Calculated properties

1. tetragonal MnSr2O3Cl(100) surface (space group P4/nmm), thickness t = 9.6 Å: HISS net spin moment 0.57 μB per atom
2. monoclinic Ni3Pt4Co2 (space group C2/m): r2SCAN net spin moment 0.88 μB per atom
3. cubic AuCo4Ti (space group F-43m): PBEsol net spin moment 0.76 μB per atom
4. hexagonal Sn2Al3CoZr3 (space group P-62m): r²SCAN+rVV10 net spin moment 0.17 μB per atom
5. Fe2Ni12AlGa (space group I4/mmm): r2SCAN net spin moment 0.77 μB per atom
6. cubic Fe3Ge (space group Pm-3m): PBEsol net spin moment 1.57 μB per atom; vs expt.: saturation moment per atom 1.65 μB (cubic)
7. LaCoBC (space group P4/nmm): PBEsol net spin moment 0.11 μB per atom
8. Rb2CuCl2Br2 (space group Cmce), (001) surface, 3.6 Å film: PBEsol net spin moment 0.14 μB per atom
9. Co5NiAl2 (space group Amm2): r2SCAN net spin moment 0.95 μB per atom
10. cubic Ga4NiMn7V4 (space group P-43m): BEEF-vdW (remark: doubtful) net spin moment 0.51 μB per atom
11. hexagonal thallium cobalt trichloride (space group P63/mmc): PBEsol+SOC net spin moment 0.60 μB per atom
12. ZrAuIn, (10-10) film, about 12 Å thick (on the ordered crystal's own axes), with Cu for the outermost Au: r2SCAN net spin moment 0.12 μB per atom
13. CeIr2Sn2 (space group P4/nmm), (100) surface, 4.4 Å film: PBEsol net spin moment 0.04 μB per atom
14. trirutile-type nickel tantalate(100) surface, thickness t = 7.1 Å: HSE12s net spin moment 0.22 μB per atom
15. Sr2MnO3F (space group P4/nmm): r2SCAN (remark: not the ground state) net spin moment 0.57 μB per atom
16. monoclinic Pt2CoRh6(100) surface (space group C2/m), thickness t = 16.2 Å: PBEsol net spin moment 0.32 μB per atom